DFT results

## PdWSe4 in P2/m
vdW-DF-cx results
volume: 21.2 Å³/atom

## GaScO3 in R3c
PET-OMat-S+D3(BJ) (machine-learned potential) results
volume: 10.8 Å³/atom